{"compound": "Pt3Se8Ti", "space_group": "P-3m1", "method": "r2SCAN+D3(BJ)", "a-axis lattice constant [angstrom]": 3.687, "c [angstrom]": 21.87}